Calculated properties

compound  symmetry  system  method  remark  result
β-Ga<sub>2</sub>O<sub>3</sub>  C2/m  substitutional Hf impurity at the Ga site next to a vacant Ga site, charge 0, spin 1, on the Ga site with 4 O at a mean 1.84 Å and the Ga site with 4 O at a mean 1.84 Å, about C2h symmetry, nucleus: Ga with 4 O at 1.82 to 1.86 Å, 4.28 Å from the atom with the most spin, mean of 2 alike  DD-PBE0 on HSE06 geometries  the isotropic part lacks core polarization  gallium-69 contact hyperfine constant -2.03 MHz; dipolar hyperfine coupling T(⁶⁹Ga) (A∥ = A<sub>iso</sub> + 2T) 0.12 MHz
polar orthorhombic Hf<sub>0.5</sub>Zr<sub>0.5</sub>O<sub>2</sub> (space group Pca2_1) with 3.12% of the cations replaced by Al and 1.56% of the anions replaced by H  -  no applied stress, one SQS realization with cell contents Zr<sub>16</sub>Hf<sub>15</sub>AlO<sub>63</sub>H  PBEsol  not checked against measurements  computed electronic band gap (counting any defect levels) 3.95 eV
amorphous In-Ga oxide (In:Ga = 3:1)  -  O atom (neighbours In at 2.07 Å (which has 5 O), In at 2.13 Å (6 O), In at 2.14 Å (5 O)), defect-free, quenched sample 8  r2SCAN  not checked against measurements; a learned potential made the glass  initial-state contribution to the O 1s binding energy shift from the average over O atoms in the defect-free film -0.17 eV
ZrSiO4  I41/amd  interstitial C  r2SCAN with HSE06 band edges  a lower state may be missing; an unsure finite-size correction; the host's gap may be too narrow  ε(+4/+2) − E<sub>v</sub> 2.35 eV; E<sub>c</sub> − ε(+4/+2) 4.10 eV
interstitial H near the interface of SiO2 on relaxed Si0.75Ge0.25(001)  -  5.8 Å from interface 2 in a-SiO<sub>2</sub>, bonded to 1 O for q = +1 and to 1 Si for q = -1  HISS  one site in one model; a metastable level in HSE06; its depth differs with its charge; the same calculation in HSE06 missed its lab check  0/-1 trap level above the Si<sub>0.75</sub>Ge<sub>0.25</sub> valence band edge 0.14 eV
non-crystalline Ga-Zn oxide of metal composition Ga:Zn = 5:1  -  O atom (bonded to 3 Ga; 2.67 Å from the defect) at an O vacancy with two H 2.7 and 4.2 Å away (charge +2; as one H on metal and a hydroxyl; the missing O was bonded to 3 Ga; the metals nearest to the vacant site are Ga at 2.0 Å, Ga at 2.1 Å, Ga at 2.4 Å, Ga at 2.8 Å and Ga at 3.4 Å)  r2SCAN  such values missed their lab check; a learned potential made the glass  C_Q(¹⁷O) 5.30 MHz; asymmetry parameter η of the electric field gradient tensor 0.26
non-crystalline Ga-Zn oxide of metal composition Ga:Zn = 1:1  -  O atom (neighbours Ga at 1.85 Å (which has 4 O), Ga at 1.86 Å (5 O), Zn at 2.00 Å (4 O); 1.65 Å from the defect) at an O vacancy (charge +2; the missing O was bonded to 2 Ga and 1 Zn; nearest metals Zn at 1.8 Å, Ga at 2.0 Å, Ga at 2.4 Å, Ga at 3.0 Å and Zn at 3.2 Å), broadening of 1 eV, energy axis shifted so the ZnO peak matches experiment  r2SCAN with half a core hole  such values missed their lab check; a learned potential made the glass  O K-edge absorption onset at a cross section of 0.25 Mb 532.53 eV; O K-edge absorption centroid position in the 528–548 eV window 539.20 eV; location of the 1st of 3 maxima in the O K-edge absorption cross-section 534.4 eV; energy of the 2nd of 3 peaks in the O K-edge XANES 536.9 eV; E<sub>peak</sub> (O K-edge absorption, peak 3 of 3) 539.6 eV
formation of SiCl<sub>3</sub>* and Cl* from SiCl<sub>4</sub>* on the Ni/Si-terminated NiSi(111) slab with PF<sub>3</sub> preadsorbed at a surface density of 2.6 nm⁻²  -  simulation cell of 1.16 nm² in the surface plane  RPBE//rev-vdW-DF2  the reactant is unbound in this method, so this means little  activation energy from the adsorbed reactant 1.53 eV
wurtzite AlN  P63mc  S on N's site, net spin 0 μB at charge +1 and 1 μB at charge 0  r2SCAN + one-dimensional multiphonon theory with HSE06 coupling  from an extrapolated curve; other routes probably dominate; such values missed their lab check badly, and real capture can be far faster  electron-capture cross section of the +1 charge state at 300 K, direct multiphonon process 1.7e-15 cm²
amorphous form of HfF<sub>4</sub>  -  ligand transfer F* + In(CH3)3 → CH3* + InF(CH3)2, which hands CH3 to a top Hf atom (originally bonded to 6 F), lateral cell area of 1.39 nm²  ωB97M-V//r2SCAN+rVV10  not checked against measurements; one site of one small amorphous model  adsorption energy of the unreacted molecule (negative = exothermic) -1.16 eV; ΔE (separated reactants → separated products) 1.02 eV; energy of reaction from the isolated reactants to the adsorbed products, without desorption -1.30 eV; ΔE<sub>des</sub> of the gaseous product 2.31 eV
lone H ad-atom on Nb(110)  -  -  transition-state theory on RPBE with r2SCAN+rVV10's prefactor  the same calculation in r2SCAN+rVV10 missed its lab check on barriers  per-path rate constant for hopping in the lowest-barrier direction at 25 °C 9e+08 s⁻¹; per-path rate constant for hopping in the lowest-barrier direction at 100 °C 6.4e+09 s⁻¹; per-path rate constant for hopping in the lowest-barrier direction at 250 °C 6.2e+10 s⁻¹; per-path rate constant for hopping in the lowest-barrier direction at 400 °C 2.2e+11 s⁻¹
a-InGaZnO<sub>4</sub> obtained at a quenching rate of 3 K ps⁻¹  -  metal atom (of those within 4 Å) whose 1s level changes most at an O vacancy (charge +2)  r2SCAN  such values missed their lab check; a learned potential made the glass; some sites include a lasting rearrangement of the glass  site-averaged magnitude of the ⁶⁷Zn NMR quadrupolar coupling C_Q (12 such Zn sites) 36.8 MHz; ⁶⁷Zn C_Q magnitude (min of 12 Zn sites) 19.8 MHz; max abs(C_Q) of ⁶⁷Zn over 12 sites where the atom is Zn 54.8 MHz; spread (1 s.d.) in the absolute value of the nuclear quadrupole coupling constant C_Q of ⁶⁷Zn among 12 sites where the atom is zinc 12.8 MHz; magnitude of the ⁶⁷Zn quadrupole coupling constant C_Q (e²qQ/h), mean of 8 sites bonded to 4 O 29.2 MHz
Si  Fd-3m  V on an interstitial site at the Shockley partial with a 90° angle between Burgers vector and dislocation line, Burgers vector 1/6⟨112⟩, line along ⟨110⟩, glide plane (111), core structure: glide set, with the single-period reconstruction, one defect per 15.4 Å of line  r2SCAN  this method missed its lab check; the clean core has a lower form, which was corrected for  segregation energy to the dislocation for charge state +1, sign chosen so that positive means attraction 0.26 eV; segregation energy to the dislocation for charge state +2, sign chosen so that positive means attraction 0.18 eV; segregation energy to the dislocation for charge state 0, sign chosen so that positive means attraction 0.57 eV
amorphous indium gallium zinc oxide with an atomic ratio of In:Ga:Zn = 10:1:1  -  Ga atom (neighbours O at 1.81, 1.85, 1.86 and 1.87 Å; nearest metal In at 3.11 Å), quenched sample no. 5, free of defects  r2SCAN ΔSCF  not checked against measurements; a learned potential made the glass  Ga 2p binding energy relative to the average for gallium in the defect-free film 0.06 eV
[Ge(C<sub>6</sub>H<sub>4</sub>NO<sub>2</sub>)(OH)<sub>4</sub>]- in aqueous media  -  octahedral, singlet, ligand bound by 1 carboxyl O and 1 ring N; ligand, in any protonation state: picolinate  ωB97M-V/SMD//B3LYP-D4 with no outer waters  -  WBI of the Ge–O bond to the ligand's carboxyl group 0.37; Ge–N(ring) Wiberg bond index 0.37; Ge–OH Wiberg bond index (min) 0.61; maximum Ge–OH Wiberg bond index 0.62
β-Si<sub>3</sub>N<sub>4</sub>(0001) with NH<sub>2</sub> and NH coverages of 6.0 and 6.0 nm⁻²  -  band of the rock of NH2 bonded to Si (3 modes per cell) at the reacting site after the step N-H* + SiMe3(NMe2) → N-SiMe2(NMe2)* + CH4, lateral cell size 1.5 nm²  rev-vdW-DF2  not checked against measurements; the product may have lower forms  surface-normal component of the infrared intensity per cell 16 km/mol
α-cristobalite SiO2(101) with 4.9 single silanols per nm²  -  reaction O-GeCl3* + NH3 → O-GeCl2(NH2)* + HCl (co-reactant's ligand exchange; following O-H* + GeCl4 → O-GeCl3* + HCl; the grafted Ge is bonded to one O of the surface), 1.63 nm² cell  r2SCAN+rVV10  -  lower bound on the magnitude of the unstable-mode frequency at the transition state 713 cm⁻¹
AlSb  -  vacant Sb lattice site, defect charge +1, carrier-phonon scattering not included  PBEsol (partly with r2SCAN force constants) + T-matrix and Boltzmann transport  the same calculation in r2SCAN missed its lab check on dopants that give free carriers; the defect's scattering is probably a little low; rough, as it's largely extrapolated to long waves; a lower structure may have been missed; this charge state may not be the stable one; rough, as an atom is too loosely held to be harmonic  phonon heat conductivity for 1 × 10²¹ defects per cubic centimeter at 300 K 3.45 W/m·K
non-crystalline In-Zn oxide of metal composition In:Zn = 1:1  -  O atom (bonded to 4 Zn at 1.90 to 2.36 Å), quenched sample no. 5, free of defects  r2SCAN with semicore states  such values missed their lab check; a learned potential made the glass  C_Q(¹⁷O) 2.38 MHz
amorphous In-Zn oxide (In:Zn = 1:2)  -  O atom (neighbours Zn at 1.95 Å (which has 4 O), Zn at 1.99 Å (3 O), In at 2.11 Å (5 O), In at 2.34 Å (6 O); 2.7 Å from the defect) at an O vacancy holding two H (charge 0; as two H on metals; the missing O was bonded to 1 In and 3 Zn; nearest metals Zn at 1.9 Å, Zn at 2.0 Å, In at 2.1 Å, Zn at 2.7 Å and Zn at 2.9 Å)  r2SCAN  not checked against measurements; a learned potential made the glass; with the core hole its sign may differ  initial-state contribution to the O 1s binding energy shift from the average over O atoms in the defect-free film 0.63 eV; initial-state O 1s core-level shift (CLS) from the same atom's binding energy in the pristine structure 0.53 eV
HBr adsorption complex on clean Ru(10-10)  -  coverage 1.09 × 10¹⁴ cm⁻², molecular state  vdW-DF2  at best metastable, as a reacted form is lower in r2SCAN+rVV10  length of the shortest adsorbate-to-surface Br-Ru bond 3.06 angstrom
shorted capacitor of wurtzite Al0.67Sc0.33N (0001) on Mo(110) and under Ru(0001)  -  8 cation planes thick, ordered alloy with zigzag chains of the rarer cation, bcc Mo and hcp Ru strained to fit the film, abrupt single-domain model, polarized away from the top interface  TASK on r2SCAN+rVV10 geometries  not checked against measurements  out-of-plane electric field E<sub>film</sub> (negative if opposed to the polarization P) -1.4 MV/cm
MgO(100) with each replaced O exchanged for 2 F, 2.8 per nm², starting from the bare surface  -  recoil ejection of F from the surface, 17.41 eV F recoil perpendicular to and away from the surface, site 2.01 Å below the outermost atom, 4 F–Mg surface bonds, cell area 1.41 nm², 0 K, one run  r2SCAN molecular dynamics  -  mag. moment on the F (atomic spheres, 4.09 fs) 0.00 μB; mag. moment on the F (atomic spheres, 8.42 fs) 0.00 μB; mag. moment on the F (atomic spheres, 12.45 fs) 0.00 μB; mag. moment on the F (atomic spheres, 17.79 fs) 0.00 μB; mag. moment on the F (atomic spheres, 24.25 fs) 0.00 μB; mag. moment on the F (atomic spheres, 29.97 fs) 0.00 μB
hydroxylated α-phase Al<sub>2</sub>O<sub>3</sub>(0001) at 15.3 bridging OH per nm²  -  reaction O-H* + (O)2SiH2* → (O)3SiH* + H2 (later ligand exchange; following O-H* + SiH2Cl2 → O-SiH2Cl* + HCl and then O-H* + O-SiH2Cl* → (O)2SiH2* + HCl; the grafted Si is bonded to two O of the surface), periodic cell with a 1.37 nm² cross section  rev-vdW-DF2//r2SCAN+rVV10  not checked against measurements  ΔE<sub>rxn</sub> (to separated products) -0.24 eV; ΔE<sub>rxn</sub> to the adsorbed products, prior to product desorption -0.31 eV; volatile by-product desorption energy 0.08 eV
ordered AlSb<sub>0.125</sub>As<sub>0.875</sub>  F-43m  substitutional C impurity at the As site, ordered alloy, 24g site with 4-fold Al coordination, mean distance 2.47 Å, atoms exchanged with the pure elemental phases  HSE06  not checked against measurements  formation energy with the Fermi level at midgap 2.22 eV; favoured charge state with the Fermi energy at the middle of the band gap -1 e; formation energy at the VBM for charge state -1 3.05 eV
Mo(110)/m-HfO<sub>2</sub>(010)/Mo(110) (+5.6 O/nm²)  -  O atom (bonded to 3 Hf at 2.04 to 2.13 Å; 2.6 Å from the defect's centre; 3.8 Å into the monoclinic HfO2(010) from the electrode's outer plane) at interstitial H (1.6 Å into the monoclinic HfO2(010) from the electrode's outer plane) in a stack  r2SCAN ΔSCF  atoms' shifts narrowly missed their lab check; one small model of the interface; the shift's zero is unsure by a few tenths of an eV  O 1s binding energy shift referenced to the average in defect-free monoclinic HfO<sub>2</sub>(010) at 3–5.5 Å from the metal -0.42 eV
vitreous SrTiO<sub>3</sub>  -  reaction Sr-O + H2 → Sr-H + H-O of one molecule with one Sr-O bond, attack at Sr in 8-fold O coordination, breaking a typical 2.36 Å bond to O, which has 1 Ti and 3 Sr nearest neighbors and bond angles of 102°, 110° and 118° with that bond  rev-vdW-DF2 on r2SCAN+rVV10 geometries  the same calculation in r2SCAN+rVV10 missed its lab check on reaction energies; a learned potential made the glass; other bonds change too; the search is unsure in glasses with a metal; reducing the cations instead may be far more favourable; the attacked bond doesn't fully break  ΔE<sub>r</sub> with respect to the isolated gas molecule and the empty glass host (exothermic if < 0) 1.58 eV
amorphous In-Ga-Zn oxide (In:Ga:Zn = 2:3:1)  -  Ga atom (bonded to 4 O; to 5 O without the defect; 3.86 Å from the defect) at interstitial H (charge -1; as a hydroxyl; nearest metals Ga at 2.3 Å, Ga at 2.3 Å, Ga at 2.7 Å, In at 2.8 Å and In at 2.9 Å)  r2SCAN  such values missed their lab check; a learned potential made the glass; metals trap two of the electrons, and in HSE06 such forms are almost never as stable as charge +1  ⁷¹Ga quadrupolar coupling constant C_Q 12.2 MHz; asymmetry parameter η of the electric field gradient tensor 0.60
AlAs  -  H at an interstitial site next to H at an interstitial site, net charge 0 e  r2SCAN  such values missed their lab check; one k-point can split like atoms by about 0.3 eV  initial-state As 3d core-level binding-energy shift relative to the perfect crystal, averaged over 2 atoms 2.8 Å from the defect center 0.05 eV; initial-state As 3d core-level binding-energy shift relative to the perfect crystal, averaged over 4 atoms 2.9 Å from the defect center -0.03 eV
tetragonal rutile SnO<sub>2</sub>  -  substitutional Os impurity at the Sn site, charge +1, spin 3/2, about D2h symmetry, nucleus: Sn with 6 O at 2.05 to 2.11 Å, 3.21 Å from the atom with the most spin, mean of 2 alike  PBEsol on HSE06 geometries  the isotropic part lacks core polarization  isotropic ¹¹⁹Sn hyperfine coupling constant A<sub>iso</sub> -308 MHz; anisotropic ¹¹⁹Sn hyperfine coupling constant b (A∥ = a + 2b) -7.00 MHz
gaseous Si(NH2)(NMe2)3  -  name: aminotris(dimethylamino)silane  G0W0@ωB97X-D3(BJ)//ωB97X-D3(BJ)  -  IE of occupied level 13, numbered from the top with degenerate levels merged 16.6 eV; IE of occupied level 14, numbered from the top with degenerate levels merged 17.3 eV; IE of occupied level 15, numbered from the top with degenerate levels merged 20.0 eV
zinc-blende SiGe  F-43m  Au on Si's site, an ordered alloy, charge +1, spin 1, about C1 symmetry, nucleus: Ge with 3 Si at 2.39 to 2.40 Å and 1 Au at 2.50 Å, 2.5 Å from the atom with the most spin  PBEsol on HSE06 geometries  the ground state is unsure; the isotropic part lacks core polarization  ⁷³Ge Fermi contact hyperfine interaction -14.1 MHz; ⁷³Ge anisotropic hf coupling A<sub>aniso</sub> (A∥ = A<sub>iso</sub> + 2A_aniso) -4.98 MHz